DFT results

crystal; case; theory; remark; quadrupole coupling C_Q of ¹⁷O [MHz]; field-gradient asymmetry η
amorphous In2O3; O atom (bonded to 4 In at 2.13 to 2.52 Å), defect-free, quenched sample 4; r²SCAN; "such values missed their lab check; a learned potential made the glass"; -2.28; 0.64
non-crystalline InGaZnO4; O atom (bonded to 2 Ga and 1 Zn at 1.84 to 2.03 Å), defect-free, melt-quenched sample 8; r²SCAN; "such values missed their lab check; a learned potential made the glass"; -3.44; 0.71